Q: What does rev-vdW-DF2//r2SCAN+rVV10 give for a full inhibitor layer of pinacolborane (bound by HBpin → BC6H12O2* + ½ H2) on clean (111) surface of copper (1.48 nm² slab cell, inhibitor loading 2.7 molecules/nm²) (remark: r2SCAN+rVV10 missed its lab check on layers' densities and losses)?
A: The total reaction energy of the layer divided by its number of molecules is -0.25 eV and the energy change on re-adsorption of the most loosely bound inhibitor molecule is -0.23 eV.

Task: estimate the r2SCAN+rVV10 result for a full inhibitor layer of aniline (bound by aniline → C6H6N* + H*) on amorphous HfO2 with no terminating surface groups (1.19 nm² slab cell, inhibitor loading 1.7 molecules/nm²) (remark: this method missed its lab check on layers' densities and losses; one patch of a glass that a learned potential made).
Answer: total reaction energy of the layer divided by its number of molecules -2.05 eV and energy change on re-adsorption of the most loosely bound inhibitor molecule -2.35 eV

Task: estimate the RPBE//r2SCAN+rVV10 result for a full inhibitor layer of hexamethyldisilazane (bound by SiMe3(NHSiMe3) → Si2C6H18N* + ½ H2) on clean (0001) surface of ruthenium (1.57 nm² slab cell, inhibitor loading 1.9 molecules/nm²) (remark: r2SCAN+rVV10 missed its lab check on layers' densities and losses).
Answer: total reaction energy of the layer divided by its number of molecules 1.18 eV and energy change on re-adsorption of the most loosely bound inhibitor molecule 1.33 eV

Task: estimate the r2SCAN+rVV10 result for a full inhibitor layer of butylamine (bound by BuNH2 → C4H10N* + ½ H2) on clean (110) surface of molybdenum (1.54 nm² slab cell, inhibitor loading 5.9 molecules/nm²) (remark: this method missed its lab check on layers' densities and losses).
Answer: total reaction energy of the layer divided by its number of molecules -1.55 eV and energy change on re-adsorption of the most loosely bound inhibitor molecule -1.31 eV

Q: What does rev-vdW-DF2//r2SCAN+rVV10 give for a full inhibitor layer of trimethoxy(propyl)silane (bound by Si(nPr)(OMe)3 + H* → SiC5H13O2* + CH4O) on amorphous TiO2 surface with an OH density of 4.1 nm⁻² (1.46 nm² slab cell, inhibitor loading 2.0 molecules/nm²) (remark: r2SCAN+rVV10 missed its lab check on layers' densities and losses; one patch of a glass that a learned potential made; sensitive to the site)?
A: The total reaction energy of the layer divided by its number of molecules is -0.79 eV and the energy change on re-adsorption of the most loosely bound inhibitor molecule is -0.64 eV.

Q: What does optB88-vdW//r2SCAN+rVV10 give for a full inhibitor layer of pentanenitrile (bound by BuCN + H* → C5H10N*) on amorphous Al2O3 surface with an OH density of 7.2 nm⁻² (1.11 nm² slab cell, inhibitor loading 4.5 molecules/nm²) (remark: r2SCAN+rVV10 missed its lab check on layers' densities and losses; one patch of a glass that a learned potential made; sensitive to the site; the slab has a lower form; this layer may not form)?
A: The total reaction energy of the layer divided by its number of molecules is -1.18 eV and the energy change on re-adsorption of the most loosely bound inhibitor molecule is -0.91 eV.

Task: estimate the optB88-vdW//r2SCAN+rVV10 result for a full inhibitor layer of butanal (bound by butanal → C4H7O* + H*) on clean (001) surface of C54-type TiSi2 (1.57 nm² slab cell, inhibitor loading 3.8 molecules/nm²) (remark: r2SCAN+rVV10 missed its lab check on layers' densities and losses; the slab has a lower form).
Answer: total reaction energy of the layer divided by its number of molecules -1.59 eV and energy change on re-adsorption of the most loosely bound inhibitor molecule -1.06 eV

Q: What does rev-vdW-DF2//r2SCAN+rVV10 give for a full inhibitor layer of butyltrihydroxysilane (bound by Si(nBu)(OH)3 → SiC4H11O3* + ½ H2) on bare TiN(100) slab (1.78 nm² slab cell, inhibitor loading 5.6 molecules/nm²) (remark: r2SCAN+rVV10 missed its lab check on layers' densities and losses; its electronic state is in doubt)?
A: The total reaction energy of the layer divided by its number of molecules is -2.69 eV and the energy change on re-adsorption of the most loosely bound inhibitor molecule is -2.67 eV.